Calculated properties

Ca₃Fe₂TiO₈ in P2₁ by r2SCAN+U => mean atomic volume 12.0 Å^3/atom